Calculated properties

According to DFT-HSE06, wurtzite AlN with La on 16.7% of the cation sites (stress-free, one quasi-random Al40La8N48 cell, single domain) (remark: the same calculation in r2SCAN+rVV10 missed its lab check) has a piezoelectric constant d33 of 5.9 pm/V, a piezoelectric constant d31 of -2.9 pm/V, a piezoelectric constant d15 of -6.7 pm/V and a piezoelectric constant d33,f of a clamped film (along c) of 3.88 pm/V.
At the r²SCAN+rVV10 level, regular Zn-O bonding site near the all-amorphous interface of HfO2 on InGaZn4O7 (0.2 Å into the amorphous HfO2 from interface 1, total charge 0, reaction: among the atoms of Zn-O + H2O, a step that breaks O-Hf and O-H and forms Ga-O, Zn-O, Zn-O, O-Hf and O-H) (remark: one path at one site in one model; a more direct path may be much lower; not checked against measurements) shows a forward barrier of 0.73 eV.
At the rev-vdW-DF2 level, an adlayer of TaCp on Si-terminated TaSi2(10-12) (simulation cell of 1.53 nm² in the surface plane) (remark: the surface itself rearranges) shows a work function (2.0 per nm²) of 3.85 eV, a mean Bader charge per adsorbate (2.0 per nm²) of 0.60 e, a work function (2.6 per nm²) of 3.84 eV, a mean Bader charge per adsorbate (2.6 per nm²) of 0.55 e, a work function (3.3 per nm²) of 3.77 eV and a mean Bader charge per adsorbate (3.3 per nm²) of 0.49 e.
At the LAK on r²SCAN geometries level, an O atom (bonded to 2 In and 2 Zn; 3.72 Å from the defect) at an O vacancy (charge +2; the missing O was bonded to 1 In and 3 Zn; nearest metals Zn at 2.0 Å, Zn at 2.2 Å, In at 2.4 Å, Zn at 2.7 Å and Zn at 3.3 Å) in amorphous ternary oxide containing indium and zinc in a mole ratio of 1 to 2 (remark: such values missed their lab check; a learned potential made the glass; includes a lasting rearrangement of the glass) shows a quadrupole coupling C_Q of ¹⁷O of -1.40 MHz.
According to PBE0-D3(BJ), the gas-phase reaction SnCl2(PMe3) → SnCl2 + PMe3 has a Sn-P distance to the leaving ligand in the reactant of 2.698 Å, a total Wiberg-Mayer bond order to the leaving ligand of 0.66, a relaxed force constant of the bond that breaks of 75 N/m, a Bader charge on the leaving ligand in the reactant of 0.25 e and an electronic dissociation energy to unrelaxed fragments of 143 kJ/mol.
According to r²SCAN with semicore states, an O atom (bonded to 2 In, 1 Ga and 1 Zn at 2.02 to 2.22 Å) in amorphous InGaZnO_x (In/Ga/Zn molar ratio 5/1/6) (sample 1, generated by quenching, no defect introduced) (remark: such values missed their lab check; a learned potential made the glass) has a quadrupole coupling C_Q of ¹⁷O of -2.17 MHz.
According to DFT-HSE06, substitutional Li on the Zn site (Li_Zn) in monoclinic indium gallium zinc oxide (InGaZnO4) in P2/m, No. 10 (cation-ordered structure, total magnetic moment 2 μB for q = +1 and 1 μB for q = 0) has a mass-weighted displacement ΔQ between the charge states (+1/0) of 2.71 amu^½ Å and a largest displacement of an atom between the charge states (+1/0) of 0.15 Å.
According to r²SCAN+rVV10, MoCl5 adsorbed on a full inhibitor layer of 2,2,6,6-tetramethyl-3,5-heptanedione (enol) (bound by Hthd + NH2* → C11H19O2* + NH3; 1.7 per nm²), less one molecule per cell, on non-crystalline Si3N4 with 4.3 surface NH2 and 4.3 surface NH per square nanometer (lateral cell area: 1.16 nm²) (remark: one patch of a glass that a learned potential made; the adsorbed precursor is ionized, so this holds only at about one per cell; the reference layer relaxed to a lower form; the slab has a lower form) has a shortest distance from the molecule's Cl to the surface's H of 2.47 Å, a height of the precursor's Mo above the undisturbed layer's top heavy atom of -1.6 Å and a net Bader charge of the adsorbed molecule of -0.53 e.
At the r²SCAN + a Boltzmann size-effect model level, cubic elemental magnesium (Mg) in Im-3m, No. 229 (J ∥ [100] on (001), single crystal, Fuchs-Sondheimer-type diffuse surfaces with p = 0) (remark: the phonons aren't converged; the lattice has imaginary phonons at 295 K in one or more functionals) shows a thin-film resistivity at 295 K (5 nm thick) of 13.5 μΩ cm, a thin-film resistivity at 295 K (10 nm thick) of 10.3 μΩ cm and a thin-film resistivity at 295 K (20 nm thick) of 8.32 μΩ cm.
At the scalar-relativistic LDA level, an isolated pair of neutral Mg and Ar atoms (lowest electronic state found, head-on collision, by centre-of-mass energy) (remark: not checked against measurements) shows a distance of closest approach (at 1 eV) of 2.202 Å, a distance of closest approach (at 3 eV) of 1.845 Å, a distance of closest approach (at 10 eV) of 1.510 Å, a distance of closest approach (at 30 eV) of 1.222 Å, a distance of closest approach (at 100 eV) of 0.878 Å and a distance of closest approach (at 300 eV) of 0.618 Å.
At the DFT-r2SCAN level, one absorbed water molecule (undissociated or split into a hydroxyl pair) in an amorphous oxide with cation ratio In:Ga:Zn = 3:1:1 (at a site beside a void where it rests at charge 0 as two hydroxyls, with O bonded to Zn at 2.04 Å, Zn at 2.08 Å, Zn at 2.12 Å, and O bonded to Ga at 2.10 Å, In at 2.12 Å, Zn at 2.12 Å, Fermi level at the conduction band minimum, against water vapour) (remark: a learned potential made the glass; not checked against measurements, and a related check on crystals missed; without dispersion; one site in one model) shows a formation energy (charge 0) of -1.08 eV.
At the HSE06-D3(BJ)//r²SCAN+rVV10 level, the etch step CHF3(g) → CHF2 (on 1 O and 1 Zr) + F (on 2 Zr) (CHF3 breaking its C-F bond) on bare monoclinic ZrO2(-111) (1.33 nm² cell) (remark: not checked against measurements) shows an adsorption energy before reaction (negative if bound) of -0.59 eV and a reaction energy (from the separated reactants to the product) of -2.22 eV.